First-principles data

beta-CW by r²SCAN → modulus of rigidity 170 GPa, Young's modulus of elasticity 445 GPa; vs measured: CW (P-6m2): shear modulus 270 GPa (298 K); CW (phase not stated): Young's modulus 697 GPa (ceramic, hot-pressed, W2C second phase present, pulse-echo ultrasound)
La<sub>2</sub>Th<sub>3</sub> (I4/mmm) by r2SCAN+rVV10 → modulus of rigidity 27.4 GPa, Young's modulus of elasticity 67 GPa
NaNbO<sub>3</sub> (P-1) by r²SCAN → modulus of rigidity 12 GPa, Young's modulus of elasticity 31 GPa
BaRh<sub>2</sub>Si<sub>2</sub> (I4/mmm) by r²SCAN → modulus of rigidity 52 GPa, Young's modulus of elasticity 126 GPa
Be<sub>8</sub>FePd<sub>7</sub> (Pm-3m) by r²SCAN → modulus of rigidity 98.8 GPa, Young's modulus of elasticity 253 GPa
RbCo5Ti5F36 (P-1) by r2SCAN+U → modulus of rigidity 9 GPa, Young's modulus of elasticity 21 GPa
Al<sub>2</sub>Se<sub>4</sub>Zn (I4<sub>1</sub>/a) by r²SCAN → modulus of rigidity 8 GPa, Young's modulus of elasticity 21 GPa
Cl<sub>5</sub>Fe<sub>3</sub>S<sub>2</sub> (Imm2) by r2SCAN+U+rVV10 → modulus of rigidity 10 GPa, Young's modulus of elasticity 27 GPa
CaMnN<sub>3</sub>Nb (Cc) by r²SCAN → modulus of rigidity 39 GPa, Young's modulus of elasticity 105 GPa
CCaO<sub>3</sub> (P6<sub>3</sub>/mmc) by r²SCAN → modulus of rigidity 18 GPa, Young's modulus of elasticity 50 GPa; vs measured: CCaO3 (R-3c): Young's modulus 88.3 GPa (polycrystal, compacted powder, extrapolated to zero porosity, four-point beam bending); CCaO3 (calcite, R-3c): shear modulus 30.7 GPa
GeHfPt (Pnma) by GGA-PBEsol → modulus of rigidity 89 GPa, Young's modulus of elasticity 232 GPa
chalcopyrite AlCuS<sub>2</sub> by r2SCAN+rVV10 → modulus of rigidity 38 GPa, Young's modulus of elasticity 100 GPa
PtS<sub>3</sub>Sr (Pnma) by r²SCAN → modulus of rigidity 36 GPa, Young's modulus of elasticity 93 GPa
O<sub>4</sub>TcTi (P1) by r2SCAN+U → modulus of rigidity 95 GPa, Young's modulus of elasticity 253 GPa
Mg<sub>2</sub>O<sub>3</sub>V (Pmma) by r2SCAN+U → modulus of rigidity 123 GPa, Young's modulus of elasticity 299 GPa
MoP<sub>2</sub>S<sub>2</sub> (P3m1) by r2SCAN+rVV10 → modulus of rigidity 30 GPa, Young's modulus of elasticity 73 GPa
B<sub>2</sub>FeNb<sub>2</sub> (P4/mbm) by r²SCAN → modulus of rigidity 168 GPa, Young's modulus of elasticity 411 GPa
CoPdS<sub>2</sub> (C2) by r²SCAN → modulus of rigidity 22 GPa, Young's modulus of elasticity 60 GPa
Sb2Se3 (C2/m) by r2SCAN+rVV10 → modulus of rigidity 18 GPa, Young's modulus of elasticity 45 GPa
AlB2-type B<sub>2</sub>Nb (P6/mmm) by r²SCAN → modulus of rigidity 212 GPa, Young's modulus of elasticity 514 GPa; vs measured: Young's modulus 630 GPa
AlGaInMnO<sub>6</sub> (Pna2<sub>1</sub>) by r²SCAN → modulus of rigidity 67 GPa, Young's modulus of elasticity 178 GPa
C<sub>135</sub>Li<sub>13</sub>Ti<sub>15</sub> (Cmmm) by r²SCAN → modulus of rigidity 104 GPa, Young's modulus of elasticity 250 GPa
ZrFeSi (P4/nmm) by r²SCAN → modulus of rigidity 85 GPa, Young's modulus of elasticity 214 GPa
Heusler Co<sub>2</sub>FeSn by r²SCAN → modulus of rigidity 85 GPa, Young's modulus of elasticity 221 GPa